LuPd2Si2 (I4/mmm), substitutional Cu impurity at the Pd site (Cu(Pd)), 1 in 10 by HSE06 hybrid DFT → DOS within ~0.4 eV of EF 0.351 states/eV per atom
NbMoAlC (P63mc), substitutional Ti impurity at the Mo site (Ti(Mo)), 1 in 8 by HSE06 hybrid DFT → DOS within ~0.4 eV of EF 0.316 states/eV per atom
rocksalt UN by r2SCAN meta-GGA → DOS within ~0.4 eV of EF 1.270 states/eV per atom, spin polarization near EF 56.06 %, largest atomic spin magnetic moment 1.313 μB; vs measured: ordered moment 0.75 μB (NaCl type, for U, 0 K, neutron diffraction)
Nb2AlC MAX phase, substitutional Ag impurity at the Al site (Ag(Al)), 12.5% Ag by HSE06 hybrid DFT → DOS within ~0.4 eV of EF 0.332 states/eV per atom
NbS (P3m1), Co substituting for Nb, 1 in 18 by GFN1-xTB (tight binding) (remark: doubtful: it relaxed to a cell whose proportions differ from the given one's by over 8%) → DOS within ~0.4 eV of EF 1.571 states/eV per atom
YSi2 (P6/mmm), Cu substituting for Si, 1 in 16 by r2SCAN+D3(BJ) → DOS within ~0.4 eV of EF 0.443 states/eV per atom
Co3Pd3HfGe4 (Pm) by rMS-RPBEl → DOS within ~0.4 eV of EF 0.569 states/eV per atom
Sc4VRu5 (P4/mmm) by HSE06 hybrid DFT → DOS within ~0.4 eV of EF 0.395 states/eV per atom
Hf2S2SeTe (P1), substitutional N impurity at the S site (N(S)) (site 2 of 4), 1 in 8 by r2SCAN+D3(BJ)-ATM → DOS within ~0.4 eV of EF 0.220 states/eV per atom
TiIrCuAl6 (P4mm), neutral Al vacancy (V(Al)) (next to 6 Al, 2 Cu and 2 Ir), 36-atom cell by DFT (PBEsol) → DOS within ~0.4 eV of EF 0.479 states/eV per atom
Mg3Ag2Ga4Al2 (P-3m1), neutral Ga vacancy (10-fold site), 44-atom cell by r2SCAN meta-GGA → DOS within ~0.4 eV of EF 0.242 states/eV per atom
PtNi2Cu3Al6 (I4mm), substitutional In impurity at the Al site (In(Al)) (next to 6 Al, 2 Cu, 4 Ni and 2 Pt), 16.7% In by DFT (PBEsol) → DOS within ~0.4 eV of EF 0.282 states/eV per atom
Be12Nb (I4/mmm), neutral antisite Nb on the Be sublattice (Nb(Be)) (12-fold site), 52-atom cell by vdW-DF3-opt2 → DOS within ~0.4 eV of EF 0.209 states/eV per atom
Al2In2SbTe3 (Imm2) by r2SCAN meta-GGA → DOS within ~0.4 eV of EF 0.332 states/eV per atom
V15W (Cmmm) by r2SCAN+SOC → DOS within ~0.4 eV of EF 1.510 states/eV per atom
ZrNbSi2As2 (P4mm) by DFT (PBEsol) → DOS within ~0.4 eV of EF 0.274 states/eV per atom
BaAu3Ge (C2/m), substitutional Ni impurity at the Au site (Ni(Au)) (4-fold site), 1 in 18 by HSE06 hybrid DFT → DOS within ~0.4 eV of EF 0.320 states/eV per atom
Li2RhGa (F-43m) by SCAN+rVV10 → DOS within ~0.4 eV of EF 0.291 states/eV per atom
Pt5SSe4Te5 (P3m1), substitutional P impurity at the Se site (P(Se)) (site 4 of 4), 1 in 12 by rVV10 → DOS within ~0.4 eV of EF 0.398 states/eV per atom
Ta5As2P3 (P-6m2), S substituting for P (site 2 of 2), 1 in 9 by DFT (PBEsol) → DOS within ~0.4 eV of EF 0.180 states/eV per atom
ThCuAsO (P4/nmm), substitutional Y impurity at the Th site (Y(Th)), 1 in 8 by r2SCAN meta-GGA → DOS within ~0.4 eV of EF 0.122 states/eV per atom
Ti2Nb6GaB7 (Cm), far pair by r2SCAN-L → DOS within ~0.4 eV of EF 0.309 states/eV per atom
Sc2Ru12P7 (P-6), S substituting for P (7-fold site), 1 in 14 by HSE06 hybrid DFT → DOS within ~0.4 eV of EF 0.273 states/eV per atom
W2Rh9Zn (P4/mmm) by r2SCAN-L → DOS within ~0.4 eV of EF 0.769 states/eV per atom